Simulation summary

| Compound | Space group | System | Method | Remark | Effective mass of electrons [m_e] |
|---|---|---|---|---|---|
| C6H18Cr2N12 | R-3 | - | HSE06 | - | 3.05 |
| CB4Cl6O | R3m | under +1.5% shear between [0001] and [11-20] | r2SCAN+D3(BJ) | doubtful: two programs disagree under rVV10 | 2.29 |